Calculated properties

phosphosilicate glass (P/Si molar ratio 0.125, simulated as Si₃₂P₄O₇₄), reaction Si-O + H2 → Si-H + H-O of one molecule with one Si-O bond, one site chosen for a low-lying TS, d(Si–O) = 1.63 Å, ∠Si–O–Si = 132°, 4 O on the attacked Si, 2 Si on the leaving O by PBE0-D3(BJ) on r²SCAN+rVV10 geometries (remark: not checked against measurements; the glass is a bond-switching model) → E(pre-reaction complex) − E(empty glass) − E(free molecule) -0.15 eV
hydrogenated amorphous silicon carbide (a-SiC:H, 42 at.% H, Si₄₀C₄₄H₆₀ cell), reaction Si-H + H2 → Si-H + H2 of one molecule with one Si-H bond, cleavage of one 1.49 Å bond chosen for a low-lying transition state, between an attacked Si bonded to 1 H and 3 C and a leaving H bonded to 1 Si by PBE0-D3(BJ) on r²SCAN+rVV10 geometries (remark: not checked against measurements; the glass is a bond-switching model) → E(pre-reaction complex) − E(empty glass) − E(free molecule) -0.06 eV
amorphous carbon-doped silicon oxide (SiCOH) with a methyl/Si molar ratio of two thirds (represented by Si₂₇C₁₈O₄₅H₅₄), reaction Si-O + HF → Si-F + H-O of one molecule with one Si-O bond, scission of a representative 1.63 Å bond, with 3 O and 1 C around the attacked silicon and 2 Si subtending 148° at the leaving oxygen by r²SCAN+rVV10 (remark: not checked against measurements; the glass is a bond-switching model) → E(pre-reaction complex) − E(empty glass) − E(free molecule) 0.22 eV
amorphous SiCN:H dielectric whose H atomic fraction is 39% (represented by Si₃₆N₂₂C₂₈H₅₄), reaction Si-CH3 + CH3OH → Si-OCH3 + CH4 of one molecule with one Si-CH3 bond, at one representative 1.87 Å Si–C bond, attacked Si coordinated by 1 H and 3 C, leaving C by 3 H and 1 Si at 105°, 113° and 114° to that bond by r²SCAN on r²SCAN+rVV10 geometries (remark: not checked against measurements; the glass is a bond-switching model) → E(pre-reaction complex) − E(empty glass) − E(free molecule) -0.33 eV
hydrogenated amorphous silicon nitride (SiN:H) with 20% H (modelled as Si44N62H26), reaction Si-H + H2 → Si-H + H2 of one molecule with one Si-H bond, at one 1.48 Å bond picked for a low transition state, with the attacked Si bonded to 1 H and 3 N, and the leaving H to 1 Si by r²SCAN+rVV10 (remark: not checked against measurements; the glass is a bond-switching model) → E(pre-reaction complex) − E(empty glass) − E(free molecule) -0.16 eV
amorphous SiBCN with 8% H (modelled as Si28B24N54C8H10), reaction Si-C + NH3 → Si-NH2 + H-C of one molecule with one Si-C bond, at one 1.88 Å bond picked as typical, with the attacked Si bonded to 3 N and 1 C, and the leaving C to 1 B and 3 Si at angles of 77°, 99° and 115° to the bond by r²SCAN+rVV10 (remark: not checked against measurements; the glass is a bond-switching model; other bonds change too; this glass's gap and easiest reactions may be those of defects; counted from a lower form of the glass) → E(pre-reaction complex) − E(empty glass) − E(free molecule) -0.93 eV
non-crystalline SiO₂, reaction Si-O + H2S → Si-SH + H-O of one molecule with one Si-O bond, representative scissile bond of 1.61 Å, attacked Si center 4-fold coordinated by O, departing O 2-fold by Si with a bond angle of 158° by r²SCAN+rVV10 (remark: not checked against measurements; a learned potential made the glass) → E(pre-reaction complex) − E(empty glass) − E(free molecule) -0.40 eV
organosilica glass (SiCOH) with Si:CH3 = 3:1 (model composition Si₃₀C₁₀O₅₅H₃₀), reaction Si-CH3 + NH3 → Si-NH2 + CH4 of one molecule with one Si-CH3 bond, scission of a representative 1.83 Å bond, with 3 O and 1 C around the attacked silicon and 3 H and 1 Si around the leaving carbon, whose other bonds lie 110°, 111° and 111° from it by PBE0-D3(BJ) on r²SCAN+rVV10 geometries (remark: not checked against measurements; the glass is a bond-switching model) → E(pre-reaction complex) − E(empty glass) − E(free molecule) -0.39 eV
borophosphosilicate glass with three B and two P to 14 Si (modelled as Si28B6P4O75), reaction Si-O + HF → Si-F + H-O of one molecule with one Si-O bond, at one 1.62 Å bond picked as typical, with the attacked Si bonded to 4 O, and the leaving O to 2 Si at an angle of 143° to the bond by r²SCAN+rVV10 (remark: not checked against measurements; the glass is a bond-switching model) → E(pre-reaction complex) − E(empty glass) − E(free molecule) -0.32 eV
amorphous SiOCN with 11 at.% H (Si₄₀O₄₀N₁₈C₁₀H₁₄ model), reaction Si-N + H2O → Si-OH + H-N of one molecule with one Si-N bond, one representative 1.72 Å bond, attacked Si coordinated by 2 O and 2 N, leaving N by 3 Si at 122° and 127° to that bond by r²SCAN on r²SCAN+rVV10 geometries (remark: not checked against measurements; the glass is a bond-switching model) → E(pre-reaction complex) − E(empty glass) − E(free molecule) -0.16 eV
non-crystalline Si₂N₂O, reaction Si-N + HF → Si-F + H-N of one molecule with one Si-N bond, one representative 1.75 Å bond, attacked Si coordinated by 1 O and 3 N, leaving N by 3 Si at 87° and 134° to that bond by r²SCAN on r²SCAN+rVV10 geometries (remark: not checked against measurements; a learned potential made the glass) → E(pre-reaction complex) − E(empty glass) − E(free molecule) -0.42 eV
organosilicate glass (SiCOH) with one methyl group to each Si (modelled as Si22C22O33H66), reaction Si-O + H2O → Si-OH + H-O of one molecule with one Si-O bond, at one 1.65 Å bond picked for a low transition state and for a low product, with the attacked Si bonded to 3 O and 1 C, and the leaving O to 2 Si at an angle of 128° to the bond by PBE0-D3(BJ) on r²SCAN+rVV10 geometries (remark: not checked against measurements; the glass is a bond-switching model) → E(pre-reaction complex) − E(empty glass) − E(free molecule) -0.36 eV